{"formula": "CoSi₂", "case": "(111)-cut slab, ca. 12 Å thick", "xc": "DFT (LDA)", "work function [eV]": 5.19}
{"formula": "Mn₃Pd₂Au", "sg": "Cmmm", "case": "(010) slab, 12.0 Å thin film", "xc": "DFT (PBE)", "work function [eV]": 4.08}
{"formula": "ZrTiSi₂", "case": "(100)-cut slab, thickness: approx. 7 Å, indexing: ordered cell, substitution: Hf for outermost Ti", "xc": "RPBE", "work function [eV]": 3.42}
{"formula": "RhCo", "case": "(001)-cut slab, thickness ≈ 8 Å, indexed as {10-11} in the underlying hexagonal cell, Ni substituted for the outermost Co", "xc": "DFT (LDA)", "work function [eV]": 4.97}
{"formula": "delta-HfN", "case": "(001) slab, 20.4 Å thin film", "xc": "optB88-vdW", "work function [eV]": 2.27, "observed": "HfN (Fm-3m): work function 3.7 eV"}
{"formula": "TaTi₂Se₆", "case": "two-dimensional (2D) nanosheet", "xc": "DFT (r2SCAN)", "work function [eV]": 5.15}
{"formula": "Fe₃Sn", "sg": "P6₃/mmc", "case": "(0001) slab, 6.4 Å thin film", "xc": "DFT (PBEsol)", "work function [eV]": 4.67}
{"formula": "rutile WO₂", "case": "(001) slab, 5.4 Å thin film", "xc": "DFT (PBE)", "work function [eV]": 3.79, "observed": "WO2 (P21/c): work function 4.95 eV"}
{"formula": "PdNiInSb", "case": "(100)-cut slab, around 7 Å in thickness, indices relative to the ordered structure's axes", "xc": "DFT (r2SCAN)", "work function [eV]": 4.51}
{"formula": "La₂BiO₂", "sg": "I4/mmm", "case": "(101) slab, 7.7 Å thin film", "xc": "DFT (r2SCAN)", "work function [eV]": 2.05}
{"formula": "Zr2CoP", "sg": "P21/m", "case": "(010) surface, 5.5 Å film", "xc": "DFT (LDA)", "work function [eV]": 3.72}
{"formula": "CuAl3", "sg": "C2/m", "case": "(010) surface, 8.3 Å film", "xc": "DFT (r2SCAN)", "work function [eV]": 4.13}
{"formula": "MoRuGe₂", "sg": "P2₁", "case": "(100) slab, 4.9 Å thin film", "xc": "DFT (PBEsol)", "work function [eV]": 4.40}
{"formula": "CoSn₂", "sg": "I4/mcm", "case": "(101) slab, 10.2 Å thin film", "xc": "DFT (r2SCAN)", "work function [eV]": 4.38}
{"formula": "Li2F", "sg": "P-3m1", "case": "(11-20) surface, 4.3 Å film", "xc": "DFT (r2SCAN)", "work function [eV]": 2.63}
{"formula": "WP", "sg": "I4₁md", "case": "(100) slab, 6.4 Å thin film", "xc": "DFT (r2SCAN)", "work function [eV]": 4.94}
{"formula": "Nb2CN", "sg": "R-3m", "case": "(10-10) surface, 3.6 Å film", "xc": "DFT (PBEsol)", "work function [eV]": 3.54}
{"formula": "Cu3Au-type NbIr₃", "case": "(111) slab, 9.1 Å thin film", "xc": "DFT (PBE)", "work function [eV]": 5.19}
{"formula": "PdBiSb", "sg": "P-1", "case": "(010) surface, 10.9 Å film", "xc": "DFT (PBE)", "work function [eV]": 4.28}
{"formula": "MnGe", "sg": "P213", "case": "(001) surface, 7.0 Å film", "xc": "DFT (LDA)", "work function [eV]": 4.57}
{"formula": "marcasite-type RuP₂", "sg": "Pnnm", "case": "(100) slab, 12.8 Å thin film", "xc": "DFT (PBEsol)", "work function [eV]": 4.98}
{"formula": "LiC6", "sg": "P6/mmm", "case": "(10-10) surface, 7.5 Å film", "xc": "DFT (PBEsol)", "work function [eV]": 5.58}
{"formula": "γ''-Ni₃Nb", "case": "(100) slab, 3.6 Å thin film", "xc": "DFT (r2SCAN)", "work function [eV]": 4.53}
{"formula": "Ni₃Sn", "sg": "Pmmn", "case": "(100) slab, 4.2 Å thin film", "xc": "DFT (PBEsol)", "work function [eV]": 4.75}
{"formula": "MoP", "sg": "P6̄m2", "case": "(112̄0) slab, 8.0 Å thin film", "xc": "DFT (PBEsol)", "work function [eV]": 4.58}
{"formula": "L12 MgAg3", "sg": "Pm-3m", "case": "(111) surface, 9.4 Å film", "xc": "DFT (PBEsol)", "work function [eV]": 4.39}
{"formula": "TiIrO4", "sg": "Cmmm", "case": "(100) surface, 6.4 Å film", "xc": "DFT (PBE)", "work function [eV]": 5.60}
{"formula": "CoNiSi₄", "sg": "R3̄m", "case": "(112̄0) slab, 3.8 Å thin film", "xc": "DFT (PBEsol)", "work function [eV]": 4.74}
{"formula": "NiSi", "sg": "Pmmn", "case": "(010) slab, 4.9 Å thin film", "xc": "DFT (PBEsol)", "work function [eV]": 4.71, "observed": "NiSi (Pnma): work function 4.82 eV"}
{"formula": "WMo", "sg": "Cmmm", "case": "(100) slab, 6.3 Å thin film", "xc": "rVV10", "work function [eV]": 4.36}
{"formula": "Mn2GaSi", "sg": "Pmn21", "case": "(100) surface, 7.7 Å film", "xc": "DFT (LDA)", "work function [eV]": 4.69}
{"formula": "CaF2-type NiSi₂", "case": "(111) slab, 15.7 Å thin film", "xc": "DFT (r2SCAN)", "work function [eV]": 4.70, "observed": "NiSi2 (Fm-3m): work function 5.03 eV"}